Calculated properties

When oxygen vacancy (V_O) close to the interface between amorphous HfO2 and amorphous In2O3 (1.3 angstroms inside the In2O3 (amorphous) from interface 1) is calculated with HSE06 (remark: one site in one model; one charge is only metastable; a nearby site is lower; a lower state of another sort isn't counted; a lower structure may be missing; this method missed its lab check), the thermodynamic transition level ε(+2/0) relative to the valence band maximum of amorphous In2O3 is 3.15 eV.